Computed values

DFT (r2SCAN) run on KBePO4 (Pna21), self-trapped hole finished: polaron self-trapping energy = 0.92 eV, energy level above the valence band maximum = 2.52 eV, energy cost of the lattice distortion = 1.60 eV
hybrid DFT (HSE06) run on β-Ga2O3 (C2/m, No. 12), (Ca_Ga + Fe_Ga) complex (remark: shallow levels aren't counted) finished: q_max (most positive stable charge) = 1 e, lowest stable charge state = -1 e